Computed values

4H-SiC, complex formed by a substitutional oxygen impurity at the carbon site and a carbon-site vacancy, first defect on the hexagonal (h) and second on the cubic (k) C site, net magnetic moment 1 μB when the charge is +3 and 0 μB when it is +2
functional: DD-r²SCAN
remark: one charge is never the lowest (negative U); the pair isn't bound at some charges
ΔQ (+3/+2): 1.37 amu^½ Å
peak atomic displacement for the +3/+2 charge-state pair: 0.15 Å

alpha-quartz SiO2 (P3221), F on O's site next to Mg on Si's site, net spin 1 μB at charge +2 and 0 μB at charge +1
functional: HISS
remark: it has rearranged away from the named sites
ΔQ (+2/+1): 2.52 amu^½ Å
peak atomic displacement for the +2/+1 charge-state pair: 0.30 Å

beta-Ga$_{2}$O$_{3}$ (C2/m), substitutional arsenic impurity at the gallium site, Ga sublattice position coordinated by 4 O atoms, mean separation 1.84 Å, total spin magnetization 0 μB (charge state +2), 1 μB (charge state +1)
functional: DD-r²SCAN
remark: one charge is never the lowest (negative U)
ΔQ (+2/+1): 3.11 amu^½ Å
peak atomic displacement for the +2/+1 charge-state pair: 0.35 Å

diamond cubic Si (Fd$\bar{3}$m), complex formed by gold at a substitutional site and tin at a substitutional site, total spin moment of 1 μB in the 0 charge state and 0 μB in the -1 charge state
functional: DD-r²SCAN
ΔQ (0/-1): 2.40 amu^½ Å
peak atomic displacement for the 0/-1 charge-state pair: 0.12 Å

monoclinic HfO$_{2}$ (P2$_{1}$/c), complex formed by a substitutional magnesium impurity at the hafnium site and an oxygen-site vacancy, O sublattice position coordinated by 3 Hf atoms, mean separation 2.08 Å, total spin magnetization 0 μB (charge state 0), 1 μB (charge state -1), metastable state of the 0 defect
functional: DD-r²SCAN
ΔQ (0/-1): 3.32 amu^½ Å
peak atomic displacement for the 0/-1 charge-state pair: 0.16 Å

α-Al$_{2}$O$_{3}$, substitutional germanium impurity at the aluminum site, total spin moment of 0 μB in the -1 charge state and 1 μB in the -2 charge state
functional: r2SCAN meta-GGA
remark: one charge is never the lowest (negative U)
ΔQ (-1/-2): 4.42 amu^½ Å
peak atomic displacement for the -1/-2 charge-state pair: 0.48 Å

monoclinic ZrO2 (P21/c), interstitial N, net spin 0 μB at charge -1 and 1 μB at charge -2
functional: HISS
remark: one charge is never the lowest (negative U)
ΔQ (-1/-2): 7.22 amu^½ Å
peak atomic displacement for the -1/-2 charge-state pair: 1.24 Å